Q: What does DFT (r2SCAN) give for NaMgVO$_4$ (Cmcm)?
A: The magnetization M is 0.0 μB/atom.

Task: estimate the PBE+U result for Eu$_2$MgMoO$_6$ (Fm$\bar{3}$m).
Answer: magnetization M 1.4 μB/atom

Task: estimate the DFT (PBE) result for elemental manganese (Im$\bar{3}$m).
Answer: magnetization M 0.8 μB/atom

Q: What does DFT (PBEsol) give for TiGaO$_3$ (R3c)?
A: The magnetization M is 0.2 μB/atom.

Task: estimate the PBE+U result for LiNi$_2$P$_2$O$_8$ (P2$_1$/c).
Answer: magnetization M 0.2 μB/atom

Q: What does PBE+U give for CsK$_2$MnF$_5$ (P4/mbm)?
A: The magnetization M is 0.6 μB/atom.

Q: What does DFT (LDA) give for MnFeNi$_6$ (P4/mmm) (+2% uniaxial strain along [001])?
A: The magnetization M is 1.1 μB/atom.

Q: What does DFT (r2SCAN) give for LiNiOF (P4/nmm)?
A: The magnetization M is 0.0 μB/atom.

Q: What does r2SCAN+rVV10 give for NdVO$_3$ (Pm$\bar{3}$m) (at 1.5 GPa)?
A: The magnetization M is 1.0 μB/atom.

Task: estimate the LDA+U result for Ca$_3$VO$_4$ (Pm$\bar{3}$m).
Answer: magnetization M 0.0 μB/atom

Task: estimate the DFT (PBEsol) result for FeNi$_7$ (Cmmm) (-1.2% uniaxial strain along [001]).
Answer: magnetization M 0.9 μB/atom

Task: estimate the DFT (PBE) result for Pb$_2$TiRuO$_6$ (P4/mmm) (remark: doubtful).
Answer: magnetization M 0.0 μB/atom

Task: estimate the DFT (PBE) result for RbScCuN$_2$ (P$\bar{4}$m2).
Answer: magnetization M 0.1 μB/atom

Task: estimate the vdW-DF-cx result for Fe2RuNi (R-3m).
Answer: magnetization M 1.2 μB/atom

Task: estimate the DFT (LDA) result for MnAu$_3$B$_2$C$_2$ (P$\bar{6}$m2) (on the lattice of MnRh3B2C2).
Answer: magnetization M 0.1 μB/atom

Q: What does DFT (PBEsol) give for tetragonal CeCu2SiGe (I4mm) (+0.8% biaxial strain parallel to (100))?
A: The magnetization M is 0.1 μB/atom.